Calculated properties

Formula	Space group	Case	Theory	Remark	Result
corundum-type titanium(III) oxide	-	-	DFT (LDA)	doubtful	density of states within about 0.2 eV of the Fermi level 0.431 states/eV per atom
B2 cobalt aluminide	Pm-3m	-	DFT (r2SCAN)	-	density of states within about 0.2 eV of the Fermi level 0.379 states/eV per atom; mean Fermi velocity 3.153 10⁵ m/s
ordered HgS0.5Te0.5	R3m	-	DFT-PBEsol	-	density of states within about 0.2 eV of the Fermi level 0.069 states/eV per atom
titanium	-	(0001) film, about 14 Å thick	revPBE	-	density of states within about 0.2 eV of the Fermi level 1.511 states/eV per atom
(001)-oriented Ge2IrNiPd2 surface	P-4m2	6.4 Å film	r²SCAN+rVV10	-	density of states within about 0.2 eV of the Fermi level 0.599 states/eV per atom
NbSeTe	P-3m1	sheet, 1 layer	rev-vdW-DF2	-	density of states within about 0.2 eV of the Fermi level 1.020 states/eV per atom
MoB4	Immm	(110) surface, 5.1 Å film	DFT-PBE	-	density of states within about 0.2 eV of the Fermi level 0.395 states/eV per atom
VSe2	P-3m1	sheet, 1 layer	DFT (r2SCAN)	not the ground state	density of states within about 0.2 eV of the Fermi level 0.433 states/eV per atom; spin polarisation near the Fermi level 33.63 %; largest spin moment on one atom 1.071 μB
(100)-oriented Cu2Pd5 surface	C2/m	10.9 Å film	DFT-PBE	-	density of states within about 0.2 eV of the Fermi level 1.340 states/eV per atom
(010)-oriented HfO4V surface	Cmmm	13.2 Å film	DFT-PBEsol	-	density of states within about 0.2 eV of the Fermi level 0.508 states/eV per atom; spin polarisation near the Fermi level 100 %; largest spin moment on one atom 0.892 μB
TiZn	-	(110) film, about 9 Å thick, with Pd for the outermost Zn	DFT (LDA)	-	density of states within about 0.2 eV of the Fermi level 0.909 states/eV per atom
(10-10)-oriented MoN2Ti surface	P-3m1	7.4 Å film	DFT-PBE	-	density of states within about 0.2 eV of the Fermi level 0.594 states/eV per atom
CuPt-ordered In0.5Ga0.5Sb	-	-	DFT-PBEsol	doubtful	density of states within about 0.2 eV of the Fermi level 0.039 states/eV per atom
(11-20)-oriented AgAu2Pd surface	P-6m2	4.3 Å film	DFT (r2SCAN)	-	density of states within about 0.2 eV of the Fermi level 0.623 states/eV per atom
(100)-oriented CaMnSn surface	P4/nmm	6.7 Å film	DFT-PBEsol	not the ground state	density of states within about 0.2 eV of the Fermi level 0.802 states/eV per atom; spin polarisation near the Fermi level -16.89 %; largest spin moment on one atom 3.390 μB
(100)-oriented CoNiSi4 surface	P4/nmm	3.8 Å film	DFT (LDA)	-	density of states within about 0.2 eV of the Fermi level 0.518 states/eV per atom
(111)-oriented bcc potassium surface	-	9.0 Å film	DFT-PBE	doubtful	density of states within about 0.2 eV of the Fermi level 1.033 states/eV per atom
Al2CoIr	-	(110) film, about 8 Å thick, with Ge for the outermost Al	DFT-PBE	-	density of states within about 0.2 eV of the Fermi level 0.523 states/eV per atom
(10-10)-oriented tantalum nitride surface	P63/mmc	5.1 Å film	DFT-PBEsol	-	density of states within about 0.2 eV of the Fermi level 0.572 states/eV per atom
CuCrF4	Cmmm	(100) surface, 10.1 Å film	DFT-PBEsol	-	density of states within about 0.2 eV of the Fermi level 0.432 states/eV per atom; spin polarisation near the Fermi level 44.50 %; largest spin moment on one atom 3.410 μB
Pd3Ti2	Cmcm	-	DFT-PBE	-	density of states within about 0.2 eV of the Fermi level 0.843 states/eV per atom
IrCuAl4	R-3m	(11-20) surface, 4.1 Å film	DFT (r2SCAN)	-	density of states within about 0.2 eV of the Fermi level 0.634 states/eV per atom
PdNb2S6	C2/m	-	r²SCAN+D3(BJ)	-	density of states within about 0.2 eV of the Fermi level 0.135 states/eV per atom
(11-20)-oriented N4Nb3V surface	P-6m2	4.4 Å film	DFT-PBE	-	density of states within about 0.2 eV of the Fermi level 0.743 states/eV per atom